monoclinic hafnium oxide, Cu_i–Si_Hf center, charge +2, spin 1/2, about C1 symmetry, nucleus: O with 1 Si at 1.80 Å, 1 Cu at 1.96 Å and 2 Hf at 2.26 to 2.31 Å, 1.96 Å from the atom with the most spin by PBEsol on HSE06 geometries -> isotropic ¹⁷O HFCC -38.4 MHz, axial component of the ¹⁷O hyperfine tensor, (A∥ − A_iso)/2 -19.0 MHz, e²qQ/h for ¹⁷O 4.94 MHz, atomic spin population (Voronoi partitioning) 0.111 electrons